Crystal; System; Method; Remark; Result
O vacancy near the interface of SiO2 on the polar faces of 4H-SiC; 2.6 Å into the amorphous SiO2 from interface 2, the C face, (000-1), of 4H-SiC against SiO2, total charge 0, reaction: Si-Si + H2O → Si-OH + H-Si; r2SCAN+rVV10; "one path at one site in one model; the top is that of the reactants' approach, before the bond breaks; the reactants have a lower arrangement; the bond breaks after this top; not checked against measurements"; activation energy of the forward reaction 0.86 eV
threefold-coordinated Si atom with one dangling bond and three O neighbours, near the interface between SiO2 and Si(001); 3.1 Å into the amorphous SiO2 from interface 1, total charge 0, reaction: Si• + HCl → Si-Cl + H; LC-ωPBE; "one path at one site in one model; not checked against measurements"; "activation energy of the forward reaction 0.72 eV; reverse activation energy 1.09 eV; ΔE_rxn -0.37 eV"